Simulation summary

1. Ge2BiSbTe5 (R3m): r²SCAN+rVV10 (remark: doubtful: the gap is so narrow that the bands may be inverted) directionally averaged hole effective mass (harmonic mean) 0.610 mₑ
2. Ni6BSn2 (P-62m): MACE-MPA-0 (machine-learned potential) heat of formation -0.2 eV atom⁻¹
3. Pb3P2As4I4 (P3m1), in the unit cell of Ba3P2As4I4: PBEsol (remark: doubtful: the average over energy may be far from the value at the Fermi level itself, and can even change the other way) density of states N(E) averaged over approximately EF ± 0.4 eV 0.585 states/eV per atom
4. Na6TiCr2F18 (P321): PBE+U maximum site-projected spin moment 2.000 μB
5. PbBr4 (P-43m): PET-OMat-S+D3(BJ) (machine-learned potential) V/N 36 Å3/atom
6. tantala (Ta2O5) (Pmmn): PBE total energy with respect to the Cm structure -57.35 meV per atom
7. LiScAlNbO6 (Pm): PBEsol (remark: doubtful) effective mass of electrons 4.26 mₑ
8. GaAlN2 (P3m1), under biaxial strain of +3% in the (0001) plane, other dimensions fixed: HSE06@PBE calculated band gap 3.7 eV